Task: estimate the LDA result for a (110) slab of InAlSe2 (space group No. 2) (14.1 Å thick film) (remark: doubtful: it includes the strain energy of another functional's geometry).
Answer: specific surface energy 0.44 J m-2

Task: estimate the HSE result for a (010) slab of YHOSe (space group No. 11) (17.8 Å thick film).
Answer: specific surface energy 0.63 J m-2

Q: What does r²SCAN give for the (010) surface of Au2Ag6Sb (space group Immm) (13.0 Å film)?
A: The specific surface energy is 0.92 J m-2.

Task: estimate the HSE result for a (10-10) slab of Mg2IrAl3 (space group No. 194) (13.6 Å thick film) (remark: doubtful: it includes the strain energy of another functional's geometry).
Answer: specific surface energy 0.97 J m-2